Calculations on the (100) surface plane of TiCoPtGa in No. 119 (3.9-Å-thick slab) with r2SCAN yield a work function of 4.3 eV.
With r2SCAN, we obtain for the (110) surface of MgIrZn in I4mm (13.3 Å film) a work function of 4.4 eV.
Calculations on the (11-20) surface plane of Sc3Zr in No. 187 (4.9-Å-thick slab) with r2SCAN yield a work function of 3.1 eV.
Calculations on the (110) surface plane of ScHfRuCo in No. 216 (8.9-Å-thick slab) with HISS+SOC yield a work function of 4.1 eV.
Calculations on the (0001) surface plane of Pd3AuBi6Sb2 in No. 148 (11.9-Å-thick slab) with HSE06 yield a work function of 4.2 eV.
With AM05, we obtain for the (100) surface plane of SrCa4Au2 in No. 11 (7.6-Å-thick slab) a work function of 2.1 eV.
Calculations on the (010) surface plane of Rh5Si3 in No. 55 (15.2-Å-thick slab) with PBEsol yield a work function of 4.4 eV.
Calculations on the (100) surface plane of V5Ge in No. 65 (8.2-Å-thick slab) with BLYP yield a work function of 3.9 eV.
Calculations on the (100) surface plane of BaPtGa in No. 129 (4.6-Å-thick slab) with HSE12s yield a work function of 2.0 eV.
With r2SCAN, we obtain for the (110) surface plane of La8Ag2Al in No. 12 (9.8-Å-thick slab) a work function of 2.7 eV.
Calculations on the (110) surface of CaNiGa2 in Cmcm (3.7 Å film) with HSE06 yield a work function of 3.3 eV.
Calculations on a (001)-oriented film of Sc2TaNbGe2 (~15 Å thick) with HISS yield a work function of 2.5 eV.